Calculated properties

- Tl2LaAgTe3 in Cmcm, #63: a search for other structures (r²SCAN, from learned potentials' guesses) height above the crystal of the lowest other structure that a search finds -78 meV per atom
- BeSiO3 in Ibam, #72: a search for other structures (r²SCAN, from learned potentials' guesses) height above the crystal of the lowest other structure that a search finds -2 meV per atom
- Pb4Lu2O7 in P-42m, #111: a search for other structures (r²SCAN, from learned potentials' guesses) height above the crystal of the lowest other structure that a search finds -71 meV per atom
- LiY3O3N in Pm-3m, #221: a search for other structures (r²SCAN, from learned potentials' guesses) height above the crystal of the lowest other structure that a search finds 0.0 meV per atom
- Ca3LaGe4 in Pmm2: a search for other structures (r²SCAN, from learned potentials' guesses) height above the crystal of the lowest other structure that a search finds 2 meV per atom
- CoBO3 in R-3c, #167: a search for other structures (r²SCAN, from learned potentials' guesses) height above the crystal of the lowest other structure that a search finds 86 meV per atom